First-principles data

rev-vdW-DF2 run on amorphous SiO2 with 2.1 OSiMe3 and 2.1 OH per nm², band of the antisymmetric Si-O stretch of OH bonded to Si (mixed with the motion of the slab's own bonds; one mode per cell), 1.5 nm² cell (remark: not checked against measurements; one small patch, and a learned potential made the glass) finished: infrared intensity (per cell, field normal to the surface) = 4.7 km/mol
rev-vdW-DF2 run on otherwise H-covered Si(001)-2×1, with its top layer of Ge, band of the symmetric B-H stretch of BH2 bonded to two Ge (one mode per cell) at the reacting site after the step B2H6(g) → BH3* + BH3(g) (at the two atoms of one dimer (bare Ge and bare Ge)), cell area 2.4 nm² (remark: not checked against measurements; the product may have lower forms) finished: infrared intensity (per cell, field normal to the surface) = 21 km/mol